AlCePt (Pnma) / DFT-r2SCAN / largest site-resolved magnetic moment 0.93 Bohr magnetons / magnetization 0.21 T / Fermi-level spin polarization magnitude 64 % / E(lowest non-FM order) − E(FM) 4 meV per magnetic atom